Computed values

Task: estimate the revTPSS result for InLaGe (P3m1) (remark: doubtful: it includes the strain energy of another functional's geometry).
Answer: formation energy -0.6 eV atom⁻¹

Q: What does DFT (r2SCAN) give for CuTi<sub>3</sub>N<sub>2</sub> (P6<sub>3</sub>/mmc)?
A: The formation energy is -1.3 eV atom⁻¹.

Task: estimate the DFT (r2SCAN) result for L11 CuPt.
Answer: formation energy -0.2 eV atom⁻¹

Task: estimate the PBEsol+D3(BJ) result for GaZnAu<sub>2</sub>In (P3m1) (remark: doubtful: it includes the strain energy of another functional's geometry).
Answer: formation energy -0.1 eV atom⁻¹

Task: estimate the DFT (PBEsol) result for monoclinic Cd4 Hg1 S1 Se1 Te3 (Cm).
Answer: formation energy -0.4 eV atom⁻¹

Q: What does hybrid DFT (HSE06) give for AlB2-type Zn<sub>2</sub>Sc?
A: The formation energy is -0.4 eV atom⁻¹.

Task: estimate the RPA@r2SCAN result for RuC<sub>2</sub> (Immm).
Answer: formation energy 0.9 eV atom⁻¹

Q: What does TM give for GaB<sub>2</sub>P<sub>3</sub> (P3m1)?
A: The formation energy is -0.2 eV atom⁻¹.

Task: estimate the DFT (PBEsol) result for ZnCdZrSc (P4mm).
Answer: formation energy -0.3 eV atom⁻¹

Task: estimate the PET-MAD-S 1.6 (machine-learned potential) result for tetragonal dipotassium tetrafluorozincate (K₂ZnF₄) (No. 139).
Answer: formation energy -2.9 eV atom⁻¹

Q: What does PET-OMAD-S (machine-learned potential) give for NbZr<sub>5</sub>C<sub>2</sub>N<sub>4</sub> (P-6m2)?
A: The formation energy is -1.4 eV atom⁻¹.

Task: estimate the TPSS result for CoB (Cmcm).
Answer: formation energy -0.4 eV atom⁻¹

Q: What does PET-MAD-S 1.6+D3(BJ) (machine-learned potential) give for Sc<sub>2</sub>S<sub>3</sub> (P2<sub>1</sub>/m)?
A: The formation energy is -2.3 eV atom⁻¹.
In the lab, Sc2S3 (Fddd) shows a formation enthalpy of -1171.5 kJ/mol (298 K).

Task: estimate the DFT (LDA) result for Ta<sub>6</sub>CN<sub>2</sub> (P312).
Answer: formation energy -1.1 eV atom⁻¹

Q: What does PET-OMat-S+D3(BJ) (machine-learned potential) give for Al<sub>4</sub>ScN<sub>5</sub> (I-4m2)?
A: The formation energy is -1.5 eV atom⁻¹.

Q: What does hybrid DFT (HSE06) give for TiZrSe<sub>3</sub>Te (P3m1) (remark: doubtful: it includes the strain energy of another functional's geometry)?
A: The formation energy is -1.3 eV atom⁻¹.

Q: What does DFT (PBEsol) give for Zr2Ta2SiGe (Cmcm) (remark: doubtful: it relaxed to a cell whose proportions differ from the given one's by over 8%)?
A: The formation energy is -0.7 eV atom⁻¹.

Q: What does RPA@PBEsol give for MnAl2 (P4/mmm) (remark: doubtful: it includes the strain energy of another functional's geometry)?
A: The formation energy is -0.2 eV atom⁻¹.

Task: estimate the DFT (PBEsol) result for HfNbMo2N4 (P3m1).
Answer: formation energy -0.9 eV atom⁻¹

Q: What does DFT (r2SCAN) give for PdCaO<sub>3</sub> (P6<sub>3</sub>22)?
A: The formation energy is -1.6 eV atom⁻¹.

Task: estimate the DFT (PBEsol) result for AgCuZnSiSe4 (I-4).
Answer: formation energy -0.3 eV atom⁻¹

Q: What does PET-MAD-S 1.6 (machine-learned potential) give for SnHfS<sub>3</sub>Te (P3m1) (remark: doubtful: it includes the strain energy of another functional's geometry)?
A: The formation energy is -1.0 eV atom⁻¹.

Q: What does DFT (PBEsol) give for Al<sub>7</sub>GaN<sub>4</sub>As<sub>4</sub> (R3m)?
A: The formation energy is -0.5 eV atom⁻¹.

Task: estimate the rev-vdW-DF2 result for LaAg3Zn (Cm) (remark: doubtful: it includes the strain energy of another functional's geometry).
Answer: formation energy -0.2 eV atom⁻¹

Q: What does DFT (LDA) give for PbIn<sub>2</sub>I<sub>6</sub> (R3) (remark: doubtful: it includes the strain energy of another functional's geometry)?
A: The formation energy is -0.8 eV atom⁻¹.

Task: estimate the OFR2 result for V5Ge (Cmmm) (remark: doubtful: it includes the strain energy of another functional's geometry).
Answer: formation energy -0.2 eV atom⁻¹

Task: estimate the MACE-MPA-0+D3(BJ) (machine-learned potential) result for rhombohedral SrBaSe₂O₈ (No. 148).
Answer: formation energy -1.9 eV atom⁻¹

Task: estimate the DFT (LDA) result for GaCu<sub>2</sub>Zr (Fm-3m).
Answer: formation energy -0.4 eV atom⁻¹

Q: What does r2SCAN+D3(BJ) give for Pt<sub>2</sub>PdTeS<sub>4</sub>Se (P1)?
A: The formation energy is -0.4 eV atom⁻¹.

Q: What does DFT (PBEsol) give for HfZrCS (P-6m2)?
A: The formation energy is -1.5 eV atom⁻¹.

Q: What does PET-OMat-S+D3(BJ) (machine-learned potential) give for BiIn<sub>3</sub>ZnTe<sub>4</sub> (P1)?
A: The formation energy is -0.2 eV atom⁻¹.

Q: What does MACE-MPA-0+D3(BJ) (machine-learned potential) give for TeO2 (P42/mbc)?
A: The formation energy is -1.2 eV atom⁻¹.
Measurements on TeO2 (P41212) find a formation enthalpy of -77.69 kcal/mol (298 K).